DFT results

A15 Mo3Pt in Pm-3n, cubic by SG4 -> N(E) within ~0.4 eV of EF 1.004 states/eV per atom
O4SiSn in Cmmm, orthorhombic, at 10 GPa by r2SCAN -> lowest zone-centre optic mode frequency (negative when imaginary) 122.6 1/cm, mean κ_lat (T = 300 K) 41.11 W/(m K), Tr(κL)/3 at 300 K with zero isotopic mass variance 43.06 W/(m K)
RbIrF6 in R-3m by LDA -> magnetic moment 0.25 μ_B/atom
TaNbMo2C2 in P3m1 by MACE-MPA-0 (machine-learned potential) -> shear modulus (VRH average) 103.5 GPa, E_VRH 275.9 GPa, second-order elastic constant C11 434.4 GPa, second-order elastic constant C12 172.2 GPa, second-order elastic constant C13 197.3 GPa, second-order elastic constant C33 476.2 GPa
Ge3O8Si in P1, triclinic by r2SCAN -> mean nearest-neighbour (NN) distance of silicon for a coordination number of 4 1.620 Å
YScAlN3 (yttrium scandium aluminum nitride) in P3m1, trigonal, +2.4% uniaxial strain along [1-100] by PBEsol -> E_strain 5.175 meV per atom, axial stress under uniaxial loading (tensile positive) 6.064 GPa
W2RhNi intermetallic in Pmm2, orthorhombic by HSE06 -> theoretical VBM–CBM gap 0.00 eV
Sc2TiN2 (scandium titanium nitride) in Immm, orthorhombic by PBEsol -> intrinsic resistivity at 300 K 23.7 uOhm cm
CHgNP in P21/m, monoclinic by HSE06 -> electron effective mass m* 0.81 m_e
Nb3MoO6 (niobium molybdenum oxide) in R3, rhombohedral by PBEsol (remark: doubtful: two programs disagree under PBEsol) -> formation energy -2.15 eV atom⁻¹
AlGe2O7Sc in C2, monoclinic by HSE06 -> theoretical Eg^dir 5.974 eV
Ca2PdNiZn intermetallic in Imm2, orthorhombic by r2SCAN -> a-axis length 4.182 Å, length of lattice vector b 8.741 Å, c 5.494 Å, D_calc 5.136 g/cm3, mean NN distance 2.684 Å, smallest first-neighbour distance of palladium 2.602 Å
Br3ClCs2Pd in Amm2, orthorhombic by r2SCAN -> εs 4.7
MgCdZnTeO6 in R3 by SevenNet-l3i5 (machine-learned potential) -> compression modulus 125 GPa
BaTiAs2 in P63/mmc by PBEsol+DMFT -> maximum long-time d-shell magnetic moment in the paramagnetic phase 0.000 Bohr magnetons, instantaneous d-shell moment (maximum over sites) 1.492 Bohr magnetons, quasiparticle mass enhancement 1.093
corundum V2O3 in R-3c by optB88-vdW+U -> magnetic moment 0.80 μ_B/atom
zinc-blende GeSi in F-43m, cubic, +0.5% biaxial strain in the (111) plane by Tersoff (force field) -> E_strain 0.662 meV per atom, average in-plane stress (σxx + σyy)/2 (tensile > 0) 0.990 GPa
L11-ordered AuCu by PBEsol -> N(E) within ~0.2 eV of EF 0.309 states/eV per atom, average vF 10.99 10⁵ m/s, shear modulus (VRH average) 37.60 GPa, E_VRH 105.1 GPa, νH 0.398, polycrystalline longitudinal elastic wave velocity vl 3.845 km s⁻¹; vs observed: AuCu (fcc, Fm-3m): Young's modulus = 102.97 GPa (polycrystal)
Ti2Pt2S3Se5 in Pm, +2.25% uniaxial strain along [001], other dimensions held by HSE06+D3(BJ) -> E_strain 1.245 meV per atom, axial stress under uniaxial loading (tensile positive) 0.946 GPa
MnAgZnIn intermetallic in P4mm, tetragonal, -2.25% uniaxial strain along [110] by r²SCAN+SOC -> N(E) within ~0.2 eV of EF 0.405 states/eV per atom, highest spin magnetic moment among all atomic sites 3.695 Bohr magnetons, largest magnitude of the atomic orbital moment μL 0.006 Bohr magnetons
InGa3BP5 in R3m by r2SCAN -> formation energy -0.28 eV atom⁻¹
FeIr7 intermetallic in Fm-3m, cubic, at 10 GPa by PBEsol (remark: not the ground state) -> spin polarization near EF 23.70 %, highest spin magnetic moment among all atomic sites 2.405 Bohr magnetons
MgHgZn2S4 (magnesium mercury zinc sulfide) in I-42m, tetragonal by PET-OMat-S (machine-learned potential) -> shear modulus (VRH average) 24.46 GPa, E_VRH 64.62 GPa, second-order elastic constant C11 78.39 GPa, second-order elastic constant C12 49.49 GPa, second-order elastic constant C13 50.54 GPa, second-order elastic constant C33 83.52 GPa
Mo2CuRh intermetallic in P4/mmm, tetragonal by PET-MAD-S 1.6 (machine-learned potential) -> shear modulus (VRH average) 55.07 GPa, E_VRH 153.2 GPa, second-order elastic constant C11 265.0 GPa, second-order elastic constant C12 253.8 GPa, second-order elastic constant C13 181.6 GPa, second-order elastic constant C33 333.4 GPa
silver aluminium selenide (AgAlSe2) in P3m1, trigonal by LDA (VWN) (remark: doubtful: it includes the strain energy of another functional's geometry) -> total-energy difference E − E_I-42d 48.23 meV per atom
Na4AuIBrCl in P2/m, +1.6% uniaxial strain along [001], other dimensions held by MACE-MPA-0 (machine-learned potential) -> E_strain 0.709 meV per atom, axial stress under uniaxial loading (tensile positive) 0.495 GPa
Ba2RuAlO6 (barium ruthenium aluminum oxide) in Fm-3m, cubic by HSE12 (remark: not the ground state) -> compression modulus 182 GPa
VCo3Ga2 intermetallic in P4/mmm, tetragonal by HSE06 (remark: without LO-TO splitting) -> ω_max(Γ) 328 1/cm
Al2As2In3P3 in Imm2, orthorhombic, on the lattice of In3Ga2P3As2 by HSE06 -> theoretical Eg^dir 1.789 eV
Au2AgIn intermetallic in I-4m2, tetragonal by PBEsol -> θD from elastic constants 175.4 K
Zr3ScAg4 intermetallic in I4mm, tetragonal by HSE06 -> N(E) within ~0.2 eV of EF 0.510 states/eV per atom
CoAuSn4 in P4/mmm by PET-OMat-S (machine-learned potential) -> lowest zone-centre optic mode frequency (negative when imaginary) 41.51 1/cm